DFT-r2SCAN gives a boron–carbon defect pair (B_Si–C_N) in sinoite (Si2N2O) (remark: B_Si–C_N can rearrange into a lower defect) a metastable transition level ε(0/+) measured from the VBM of 0.15 eV.
DFT-r2SCAN predicts that the (0 1 1) face of ordered Hf1.5Ti0.5Sb (Immm, No. 71) (Sb-terminated, with Ti beneath) has a vacuum work function of 4.24 eV.
DFT-r2SCAN gives the (1 0 -1) face of mullite-type Al8O5(BO4)(BO3)3 (terminated by 4 O, with Al, half a layer of Al2O2B4 and O beneath, from the bulk band edges) an ionisation energy of 8.90 eV.
DFT-r2SCAN predicts that the (1 0 0) face of Hf3 N2 O3 (Cmcm, No. 63) (Hf3 N2 O3-terminated, with Hf3 N2 O3 beneath) has an energy of occupied surface states above the valence band maximum of 0.41 eV and a half the trace of the surface stress tensor (tensile positive) of 1.9 N/m.
r2SCAN with HSE06 band edges gives Ba on Cs's site in CsSbF4 (Pbam) (site 4h at 0.14 0.76 0.5, in the growth that favours it most) a defect formation energy ΔH_D,q (q = +1, E_F = E_V) of -2.16 eV, a defect formation energy ΔH_D,q (q = 0, E_F = E_V) of 2.43 eV and a defect formation energy ΔH_D,q (q = -1, E_F = E_V) of 6.58 eV.
DFT-HSE06 predicts that a random solid solution of Cu2Zn0.75Mg0.25SiS4 (Pmn2_1, No. 31) has a computed band gap of 2.72 eV.
PBE0 predicts that S on O's site in alpha-quartz SiO2 (P3221) (remark: at or just beyond a band edge in HSE06) has a transition level ε(-/0) measured from the VBM of 8.50 eV and a transition level ε(-/0) measured down from the CBM of 0.05 eV.
DFT-r2SCAN gives the (1 1 0) face of O1 S1 Zr1 (P2_13, No. 198) (S-terminated, with O1 S1 Zr1 beneath, from the bulk band edges) an ionisation energy of 6.65 eV.
DFT-r2SCAN predicts that the (1 1 1) face of cubic Sr2Si (Sr-terminated, with Si beneath, from the bulk band edges) has a conduction band minimum below the vacuum level of 1.87 eV.
r2SCAN+rVV10 with HSE06 band edges gives fluorine substituting for selenium in ordered Cd0.25Zn0.75Se (Amm2, No. 38) (2b site (0.5, 0, 0.86)) a luminescence band width at 300 K for capture of a hole by the defect with charge -1 of 0.38 eV.
DFT-HSE06 predicts that an aluminum–vacancy defect pair (Al_B–V_B) in hexagonal BN (remark: Al_B–v_B(0) has rearranged away from the named sites; v_B can rearrange into a lower defect) has a complex binding energy (positive = bound) for E_F at the VBM of 2.75 eV, a complex binding energy (positive = bound) for E_F at midgap of 1.57 eV and a complex binding energy (positive = bound) for neutral pair from neutral constituents of 2.75 eV.
r2SCAN with HSE06 band edges gives a sulfur monovacancy in ordered Mg0.4Zn0.6Se0.2S0.8 (I-4m2, No. 119) (4f position, fractional coordinates 0, 0.5, 0.05) (remark: further charges may be stable) a ZPL energy for electron capture by the +1 charge state of 1.91 eV, a lattice relaxation energy for electron capture by the +1 charge state of 1.20 eV, an average vibrational quantum for electron capture by a centre of charge +1 of 15 meV, a lower-bound Huang-Rhys factor for capture of an electron by the defect with charge +1 of 78.1, a classical NMP barrier (e⁻ capture, initial charge state +1) of 0.10 eV and an emission peak energy for radiative electron capture in charge state +1 of 0.71 eV.
DFT-r2SCAN predicts that the (1 1 1) face of fluorite-type PbF2 (F-terminated, with Pb beneath, from the bulk band edges) has a conduction band minimum below the vacuum level of 2.09 eV.
DFT-r2SCAN gives a neutral rhodium monovacancy in L12 VRh3 (rhodium chemical potential at its upper limit) an energy of formation of 2.85 eV.
DFT-HSE06 gives tungsten on the thulium site in thulium actinium tungsten oxide (TmAcWO6) (P312, No. 149) (remark: 4f levels left out) a transition level ε(2+/3+) measured from the VBM of 2.89 eV, a transition level ε(2+/3+) measured down from the CBM of 1.79 eV, a transition level ε(+/2+) measured from the VBM of 3.25 eV, a transition level ε(+/2+) measured down from the CBM of 1.43 eV, a transition level ε(0/+) measured from the VBM of 3.73 eV and a transition level ε(0/+) measured down from the CBM of 0.94 eV.
DFT-HSE06 predicts that Ta on Hf's site next to a vacancy of O in HfZrO4 (Pc) (an ordered alloy) (remark: some electrons of Ta_Hf–v_O(-5) may be the host's own; Ta_Hf–v_O(-5) may not be converged; shallow levels aren't counted) has a lowest stable charge state of -5 e.